| Formula | Space group | System | Method | Remark | Result |
|---|---|---|---|---|---|
| Li2TaNbN4 (0 1 0) surface | C2/m, #12 | 7.6-Å-thick slab | MACE-MPA-0 (machine-learned potential) | - | surface formation energy 1.7 J/m^2 |
| trinickel disulphide | - | (10-11) slab, thickness t ≈ 8 Å | PBEsol | - | workfunction 4.4 eV |
| NaMo3S3 (0001) surface | P63/m, #176 | 4.4-Å-thick slab | LDA | - | ionization potential 4.5 eV |
| Ge2N2O (0 1 0) surface | Cmc21, #36 | 8.7-Å-thick slab | LDA | doubtful: it includes the strain energy of another functional's geometry | surface formation energy 1.8 J/m^2 |